DFT results

Cr3As2O8 [P-1]
functional: DFT (PBEsol)
remark: not the ground state
formation energy from the elements: -1.28 eV atom⁻¹

SnSi8C [R3m, #160]
functional: rVV10
remark: doubtful: it includes the strain energy of another functional's geometry
formation energy from the elements: 0.29 eV atom⁻¹